Calculated properties

| Formula | Space group | System | Method | Remark | Result |
|---|---|---|---|---|---|
| YLuCd2P2O2 | P2/m | - | DFT (PBEsol) | - | onset of the high-absorption region (α ≥ 10/μm) 2.479 eV; reflectance at 589 nm 33.56 %; refractive index at 589 nm 3.749; optical constant k at λ = 589 nm 0.134; refractive index at 193 nm 1.234; optical constant k at λ = 193 nm 1.985 |
| tetragonal LuMg4La3 | P4/mmm | - | hybrid DFT (HSE06) | - | formation enthalpy -0.13 eV per atom |
| orthorhombic Pd5FeCr6 | Immm | - | PET-OMat-S (machine-learned potential) | - | lowest q = 0 optical phonon frequency ν_opt (minus sign if imaginary) 94.63 1/cm |
| BeCd5Te6 | P3m1 | - | hybrid DFT (HSE06) | - | formation enthalpy -0.51 eV per atom |
| TiRh7 | Fm-3m | +2% biaxial strain in the (110) plane | WC | doubtful: the k-mesh, or the interpolation on it, may be too coarse | DOS near EF (about ±0.2 eV) 0.955 states/eV per atom |
| In4Al2P3As3 | P3m1 | - | DFT (PBEsol) | - | hole effective mass mh* harmonically averaged over directions 0.147 m₀; median optical transition energy 3.834 eV |
| monoclinic Sn2Ca4S3O5 | Pm | biaxial ε∥ = -0.5%, (001) plane | DFT (PBEsol) | doubtful | hole effective mass mh* harmonically averaged over directions 0.777 m₀ |
| PdTe5 | C2/m | - | hybrid DFT (HSE06) | - | theoretical VBM–CBM gap 0.00 eV |